Simulation summary

Sr3CaSe8 (P2, No. 3) was studied in HSE06, where its unit-cell parameter a equals 8.768 Å, its lattice parameter b equals 4.705 Å, its cell parameter along the c axis equals 9.261 Å, its crystallographic density Dx equals 4.524 g cm⁻³, its nearest-neighbor distance averaged over all atoms equals 2.644 Å and its conventional-cell β equals 116.1 degrees. CaRu2P2 (I4/mmm, No. 139) was studied in GGA-PBEsol, where its unit-cell parameter a equals 4.030 Å, its cell parameter along the c axis equals 9.661 Å, its crystallographic density Dx equals 6.436 g cm⁻³, its nearest-neighbor distance averaged over all atoms equals 2.479 Å and its mean Ca–neighbor distance (16 nearest neighbors) equals 3.133 Å. As measured, it has a = 4.046, c = 9.771 Å (ThCr2Si2 type).